{"formula": "amorphous SiO2 with 4.1 OH per nm², carrying the product of O-H* + RuCp2 → O-Ru(C5H5)* + CpH", "case": "reaction Ru(C5H5)* + H2 → RuH* + CpH, lateral cell area 1.45 nm², under 10 Pa of gas", "xc": "transition-state theory on ωB97M-V//r2SCAN+rVV10", "remark": "not checked against measurements; a lower path may exist; a structure isn't fully relaxed; one patch of a glass that a learned potential made; the precursor's own reaction is doubtful; the product can fall back, so it assumes a further step that takes 1 s; the slab has a lower form", "log10 of the net rate per site in s⁻¹, ignoring competing reactions (150 °C)": -16.0, "log10 of the net rate per site in s⁻¹, ignoring competing reactions (250 °C)": -15.1, "log10 of the net rate per site in s⁻¹, ignoring competing reactions (350 °C)": -14.5, "log10 of the net rate per site in s⁻¹, ignoring competing reactions (450 °C)": -14.1}
{"formula": "monoclinic indium gallium zinc oxide", "sg": "P2/m", "case": "Ag-on-Ga substitution, cation-ordered cell, minimum-energy defect configuration for every charge state", "xc": "HSE06", "remark": "the supercell may bias an open shell's anisotropy; not checked against measurements", "lowest principal value of the elastic dipole (positive if it expands the crystal) (charge +1, Fermi level at the valence band top) [eV]": 6.6, "middle principal value of the elastic dipole (positive if it expands the crystal) (charge +1, Fermi level at the valence band top) [eV]": 10.1, "highest principal value of the elastic dipole (positive if it expands the crystal) (charge +1, Fermi level at the valence band top) [eV]": 11.8}
{"formula": "a free-standing (111) film of 5 cation layers cut from monoclinic (P21/c) HfO2", "case": "with 3 NH3 taken up on each face per 49 Å² cell", "xc": "r2SCAN+rVV10", "remark": "not checked against measurements", "mean cation Bader charge in cation layer 1 (counted from the surface, mean of both faces) [e]": 2.62, "mean cation Bader charge in cation layer 2 (counted from the surface, mean of both faces) [e]": 2.65, "mean cation Bader charge in cation layer 3 (counted from the surface, mean of both faces) [e]": 2.65}
{"formula": "SiBr4/Si(100)-(2×1)-H (one H bonded to each dimer atom)", "case": "molecular adsorbate, areal density 0.85 nm⁻²", "xc": "r2SCAN+rVV10", "remark": "not checked against measurements", "adsorption energy (negative if bound) [eV]": -0.36}
{"formula": "gas-phase dissociative electron attachment e⁻ + SiH2(NMe2) → SiH(NMe2)⁻ + H", "xc": "PBE0-D3(BJ)//ωB97X-D3(BJ)", "remark": "not checked against measurements", "thermochemical threshold energy at 0 K [eV]": 2.03}
{"formula": "bare Ru(0001) surface", "case": "RuO4 adsorbed on a full inhibitor layer of butanal (bound by butanal → C4H7O* + ½ H2; 3.8 per nm²), lateral cell area 1.57 nm², under 10 Pa of gas", "xc": "transition-state theory on rev-vdW-DF2//r2SCAN+rVV10", "remark": "not checked against measurements; it binds more strongly between the inhibitors; the adsorbed precursor is ionized, so this holds only at about one per cell; with estimated vibrations", "log10 of the equilibrium fractional coverage by the intact molecule, ignoring reactions (250 °C)": -3.4}
{"formula": "the reaction Ta(NH2)Br3* → Ta(NH)Br3* + H* on N-terminated ε-TaN(10-11)", "xc": "RPBE//rev-vdW-DF2", "remark": "this method puts whole depositions too far uphill", "reaction energy (each species adsorbed separately) [eV]": -0.89}
{"formula": "isolated neutral C–Sc atom pair", "case": "lowest-energy state found, with respect to the isolated atoms", "xc": "scalar-relativistic MP2", "remark": "not checked against measurements", "interaction energy (0.35 Å apart) [eV]": 828.6, "interaction energy (0.4 Å apart) [eV]": 597.6, "interaction energy (0.45 Å apart) [eV]": 446.0, "interaction energy (0.5 Å apart) [eV]": 339.8, "interaction energy (0.6 Å apart) [eV]": 197.2, "interaction energy (0.7 Å apart) [eV]": 110.8}
{"formula": "corundum-type gallium sesquioxide", "case": "H-on-O substitution, in the q = +1 charge state", "xc": "r2SCAN", "distance from H to Ga (the 2 nearest Ga) [Å]": 1.85, "stretching force constant between H and Ga (the 2 nearest Ga) [eV/Å²]": 0.1, "distance from H to Ga (the 3rd to 4th nearest Ga) [Å]": 2.41, "stretching force constant between H and Ga (the 3rd to 4th nearest Ga) [eV/Å²]": -0.9}